Computed values

We ran PBEsol at r2SCAN's lattice on a P_Si-C_N pair in β-trisilicon tetranitride (charge state +1, Cs symmetry) and found that its ⟨d(P–N)⟩ over 3 N neighbors of the defect P is 1.668 Å and its carbon–phosphorus bond distance in the defect center is 1.734 Å.